First-principles data

HSE06 gives LaPbSOCl (space group Pm) (remark: doubtful: the cell and its end members may not have kept one structure) a ΔE_mix vs. P21/m LaPbO2Cl and P21/m LaPbS2Cl of 55.59 meV per atom.